Calculated properties

ωB97X-D3(BJ) gives the gas-phase ligand exchange Ni(CH2CHCH2)Cp + BH3 → NiHCp + BH2CH2CHCH2 an entropy change at 298 K and 1 bar from the separated reactants to the singlet activated complex of step 1 of 2 of -137.6 J/(mol K) and a ZPE(TS) − ΣZPE(separated reactants) for step 1 of 2 on the singlet path of 7.6 kJ mol⁻¹.
ωB97X-D3(BJ) predicts that the exchange reaction Ir(acac)(CO)2 (g) + SiH2I2 (g) → IrI(CO)2 (g) + SiH2IOC(CH3)(CHC(CH3)(O)) (g) (acac: acetylacetonate) has an entropy change at 298 K and 1 bar from the separated reactants to the singlet activated complex of step 1 of 2 of -181.6 J/(mol K) and a ZPE(TS) − ΣZPE(separated reactants) for step 1 of 2 on the singlet path of 0.7 kJ mol⁻¹.
ωB97X-D3(BJ) gives the gas-phase silylation Rh(EtCp)(chd) + SiH4 → Rh(SiH3)(chd) + EtCpH (EtCpH: 1-ethylcyclopentadiene, chd: 1,3-cyclohexadiene) an entropy change at 298 K and 1 bar from the separated reactants to the singlet activated complex of step 2 of 2 of -145.9 J/(mol K) and a ZPE(TS) − ΣZPE(separated reactants) for step 2 of 2 on the singlet path of 1.6 kJ mol⁻¹.
ωB97X-D3(BJ) gives the gas-phase formation of SiHCl3 and Al(CH3)2Cl from SiCl4 and AlH(CH3)2 via ligand exchange an entropy change at 298 K and 1 bar from the separated reactants to the singlet activated complex of step 2 of 2 of -166.4 J/(mol K) and a ZPE(TS) − ΣZPE(separated reactants) for step 2 of 2 on the singlet path of 11.1 kJ mol⁻¹.
ωB97X-D3(BJ) predicts that the gas-phase formation of TiHCl3 and BH2CH3 from Ti(CH3)Cl3 and BH3 via ligand exchange has a transition-state entropy at 298 K and 1 bar (relative to the separated reactants, singlet path) of -129.2 J/(mol K) and a zero-point contribution to the transition-state enthalpy (relative to the separated reactants, singlet path) of 7.8 kJ/mol.
ωB97X-D3(BJ) predicts that the gas-phase ligand exchange Pt(MeCp)(CH3)3 + Al(CH3)2Cl → Pt(MeCp)(CH3)2Cl + Al(CH3)3 has an entropy change at 298 K and 1 bar from the separated reactants to the singlet activated complex of step 2 of 2 of -205.3 J/(mol K) and a ZPE(TS) − ΣZPE(separated reactants) for step 2 of 2 on the singlet path of 1.2 kJ mol⁻¹.
ωB97X-D3(BJ) gives the gas-phase ligand exchange TiF4 + BCl3 → TiClF3 + BCl2F a transition-state entropy at 298 K and 1 bar (relative to the separated reactants, singlet path) of -145.7 J/(mol K) and a zero-point contribution to the transition-state enthalpy (relative to the separated reactants, singlet path) of 1.4 kJ/mol.
ωB97X-D3(BJ) predicts that the gas-phase ligand exchange Cu(Me-amd) + AlH3 → CuH + AlH2(Me-amd) (Me-amd: N,N'-dimethylacetamidinate) has an entropy change at 298 K and 1 bar from the separated reactants to the singlet activated complex of step 2 of 2 of -164.8 J/(mol K) and a ZPE(TS) − ΣZPE(separated reactants) for step 2 of 2 on the singlet path of 11.7 kJ mol⁻¹.
ωB97X-D3(BJ) gives the gas-phase formation of Ir(C2H5)F5 and Zn(C2H5)F from IrF6 and Zn(C2H5)2 via ligand exchange a transition-state entropy at 298 K and 1 bar (relative to the separated reactants, quartet path, step 2 of 2) of -135.6 J/(mol K) and a zero-point contribution to the transition-state enthalpy (relative to the separated reactants, quartet path, step 2 of 2) of -4.0 kJ/mol.
ωB97X-D3(BJ) gives the gas-phase silylation Ru(EtCp)2 + SiH4 → Ru(EtCp)(SiH3) + EtCpH (EtCpH: 1-ethylcyclopentadiene) an entropy change at 298 K and 1 bar from the separated reactants to the singlet activated complex of step 1 of 2 of -146.5 J/(mol K) and a ZPE(TS) − ΣZPE(separated reactants) for step 1 of 2 on the singlet path of 4.4 kJ mol⁻¹.
ωB97X-D3(BJ) predicts that the gas-phase reaction SiCl3(CH2CH2CH3) + Si(NH2)4 → Si(NH2)3(NHSiCl2(CH2CH2CH3)) + HCl (second reactant: a molecular model of an amino group; surface modeled: silicon nitride) has an entropy change at 298 K and 1 bar from the separated reactants to the singlet activated complex of step 1 of 2 of -186.3 J/(mol K) and a ZPE(TS) − ΣZPE(separated reactants) for step 1 of 2 on the singlet path of 6.5 kJ mol⁻¹.
ωB97X-D3(BJ) gives the gas-phase ligand exchange Rh(C2H4)2(acac) + AlH3 → RhH(C2H4)2 + AlH2(acac) (acac: acetylacetonate) an entropy change at 298 K and 1 bar from the separated reactants to the singlet activated complex of step 2 of 2 of -154.4 J/(mol K) and a ZPE(TS) − ΣZPE(separated reactants) for step 2 of 2 on the singlet path of 13.5 kJ mol⁻¹.